First-principles data

amorphous In-Zn oxide (In:Zn = 2:1), H atom (of a hydroxyl; nearest O at 0.977 and 1.74 Å; its O has Zn at 1.98 Å (which has 4 O), In at 2.09 Å (5 O), In at 2.52 Å (6 O)) at interstitial H (charge -1; as a hydroxyl; nearest metals In at 2.4 Å, In at 2.5 Å, In at 2.6 Å, Zn at 2.6 Å and In at 2.9 Å) by DFT (r2SCAN) (remark: such values missed their lab check, which had only other elements; a learned potential made the glass; the structure isn't a minimum in HSE06; it may ionize in a larger cell; metals trap two of the electrons, and in HSE06 such forms are almost never as stable as charge +1; includes a lasting rearrangement of the glass) -> C_Q (e²qQ/h) of ²H 0.248 MHz, η (EFG) 0.06
amorphous indium gallium oxide with an atomic In:Ga ratio of 2:1, H atom (of a hydroxyl; nearest O at 0.986 and 1.98 Å; its O has In at 2.15 Å (which has 5 O), In at 2.20 Å (6 O), In at 2.25 Å (6 O)) at interstitial H (charge +1; as a hydroxyl; nearest metals In at 2.5 Å, In at 2.7 Å, Ga at 2.7 Å, In at 2.7 Å and In at 2.9 Å) by HSE06 on r2SCAN geometries (remark: such values missed their lab check, which had only other elements; a learned potential made the glass) -> C_Q (e²qQ/h) of ²H 0.231 MHz, η (EFG) 0.06
low-density amorphous structure of InGaZnO₄ at 5.53 grams per cubic centimetre, H atom (of a hydroxyl; nearest O at 0.968 and 2.40 Å; its O has In at 2.09 Å (which has 5 O), In at 2.18 Å (5 O)) at interstitial H (charge +1; as a hydroxyl; nearest metals In at 2.5 Å, In at 2.6 Å, Ga at 2.9 Å, In at 3.2 Å and In at 3.5 Å) by HSE06 on r2SCAN geometries (remark: such values missed their lab check, which had only other elements; a learned potential made the glass) -> C_Q (e²qQ/h) of ²H 0.296 MHz, η (EFG) 0.09
amorphous In-Zn oxide (In:Zn = 1:3), H atom (neighbours Zn at 1.55 Å (which has 3 O), Zn at 1.74 Å (3 O); nearest O at 2.37 and 2.41 Å) at an O vacancy with one H 3.5 Å away (charge -1; as H on metal; the missing O was bonded to 1 In and 3 Zn; the metals nearest to the vacant site are Zn at 1.5 Å, Zn at 2.0 Å, Zn at 2.1 Å, In at 2.1 Å and In at 3.5 Å) by DFT (r2SCAN) (remark: such values missed their lab check, which had only other elements; a learned potential made the glass; it may ionize in a larger cell; metals trap two of the electrons, and in HSE06 such forms are almost never as stable as charge +1) -> C_Q (e²qQ/h) of ²H 0.066 MHz, η (EFG) 0.47